DFT results

monoclinic NiCoZr4Ge2Si2 (space group Cm) by r2SCAN meta-GGA → density 6.954 g/cm³, mean distance to the nearest neighbour 2.491 Å, lattice constant a 9.997 Å, lattice constant b 3.887 Å, lattice constant c 9.570 Å, β of the conventional cell 118.6 °
tetragonal NiPtCoMn3 (space group P4mm) by DFT (PBEsol) → density 10.47 g/cm³, mean distance to the nearest neighbour 2.511 Å, lattice constant a 2.927 Å, lattice constant c 8.840 Å, mean distance from the Mn site to its 12 nearest neighbours 2.654 Å